DFT results

AlPdBaSi₂ [I4mm] | mBEEF | formation energy: -0.47 eV/atom
Ta3MoAs4 [C2] | LDA | density of states within about 0.2 eV of the Fermi level: 0.464 states/eV per atom
CuCoWTi [Pmmm], uniaxial strain ε = +2% along [001] | optB88-vdW | theoretical band gap: 0.00 eV
Al6N5P [P31m] | PBEsol | volume: 11.7 Å³/atom